Simulation summary

Sc2TiAs3 [I4/mmm] | LDA (VWN) | density of states within about 0.2 eV of the Fermi energy 0.444 states/eV per atom
RhCo₃Al₄ [P4/mmm, #123] | rSCAN | density of states within about 0.2 eV of the Fermi energy 0.439 states/eV per atom
MnFeNi₂ [Pmmm, #47], uniaxial [001] strain of +3%, laterally clamped | GGA-PBEsol (remark: not the ground state) | density of states within about 0.2 eV of the Fermi energy 1.296 states/eV per atom | mean Fermi speed 2.290 10⁵ m/s | electron spin polarization in an energy window around E_F 34.87 % | highest spin magnetic moment among all atomic sites 2.404 μB | strain-induced change in total energy 10.22 meV atom⁻¹ | axial stress under uniaxial loading (tensile positive) 9.256 GPa
Ti₆CSe₂ [C2/m, #12], -1.2% (001) biaxial strain | GGA-PBEsol | density of states within about 0.2 eV of the Fermi energy 0.662 states/eV per atom | strain-induced change in total energy 3.219 meV atom⁻¹ | average in-plane stress (tensile positive) -3.055 GPa
KTiCl₃ [P6₃/mmc, #194] | AM05 | density of states within about 0.2 eV of the Fermi energy 0.418 states/eV per atom | electron spin polarization in an energy window around E_F 81.87 % | highest spin magnetic moment among all atomic sites 0.815 μB
Ta₃W₂ [C2/m, #12] | r²SCAN | density of states within about 0.2 eV of the Fermi energy 0.813 states/eV per atom | shear modulus (VRH average) 73.87 GPa | isotropic Young's modulus in the Voigt–Reuss–Hill (VRH) scheme 201.3 GPa | Poisson's ratio from the Hill-averaged bulk and shear moduli 0.362 | aggregate compressional wave velocity V_P 4.391 km/s | polycrystalline transverse sound velocity 2.040 km/s; vs expt.: Ta0.6W0.4 (alloy, Im-3m): Young's modulus 290 GPa (polycrystal, powder metallurgy, read from smoothed curve)
BaSr₄Ca₄ [I4/mmm, #139] | r²SCAN | density of states within about 0.2 eV of the Fermi energy 1.157 states/eV per atom
PtNi₃Cu₃Al [R3m, #160] | HSE | density of states within about 0.2 eV of the Fermi energy 0.344 states/eV per atom
Ca3IrO6 [Fm-3m] | r²SCAN (remark: doubtful: two programs disagree under PBEsol) | density of states within about 0.2 eV of the Fermi energy 0.691 states/eV per atom
Co₂N [P3̄1m, #162] | r²SCAN | density of states within about 0.2 eV of the Fermi energy 0.914 states/eV per atom | total energy with respect to the Pnnm structure 9.93 meV atom⁻¹
rock salt CdO, +1.6% biaxial strain in (001), no Poisson relaxation | optB86b-vdW | density of states within about 0.2 eV of the Fermi energy 0.251 states/eV per atom | mean Fermi speed 2.149 10⁵ m/s | strain-induced change in total energy 5.544 meV atom⁻¹ | average in-plane stress (tensile positive) 4.443 GPa
SrRu₂Sn₂ [I4/mmm, #139] | MS2 | density of states within about 0.2 eV of the Fermi energy 0.443 states/eV per atom
NbNi2 [Immm] | BLYP | density of states within about 0.2 eV of the Fermi energy 0.717 states/eV per atom | mean Fermi speed 3.919 10⁵ m/s
Ta2GaC MAX phase [P63/mmc] | r²SCAN-L | density of states within about 0.2 eV of the Fermi energy 0.382 states/eV per atom
Ta₆PdPt [Pm3̄, #200], +1.6% uniaxial strain parallel to [111] | TPSS | density of states within about 0.2 eV of the Fermi energy 1.063 states/eV per atom
PtTe [P6₃/mmc, #194] | AM05 | density of states within about 0.2 eV of the Fermi energy 0.538 states/eV per atom | mean Fermi speed 6.810 10⁵ m/s